Calculated properties

We ran r2SCAN+rVV10 on the 180° domain wall on (100) in polar orthorhombic (Pca21) ZrO2 (with the tetragonal pattern kept and the polar layers in register, at +2% biaxial strain across the polar axis) (remark: not checked against measurements) and found that its theoretical VBM–CBM gap (of a single domain, on the supercell's k-mesh) is 4.40 eV, its theoretical VBM–CBM gap (with the walls, on the supercell's k-mesh) is 4.39 eV, its VBM position relative to the single-domain VBM is -0.01 eV and its conduction band minimum relative to that of a single domain is -0.02 eV. We ran r2SCAN meta-GGA on an O atom (bonded to 1 In and 2 Zn; 3.32 Å from the defect) at interstitial H (charge +1; as a hydroxyl; nearest metals Zn at 2.5 Å, Zn at 2.6 Å, Zn at 2.6 Å, In at 2.7 Å and In at 3.2 Å) in a-InGaZnO4 at a low density of 5.24 g/cm³ (remark: such values missed their lab check; a learned potential made the glass; includes a lasting rearrangement of the glass) and found that its electric quadrupole coupling constant C_Q of the O-17 nucleus is 4.94 MHz and its asymmetry parameter of the nuclear quadrupole interaction is 0.66.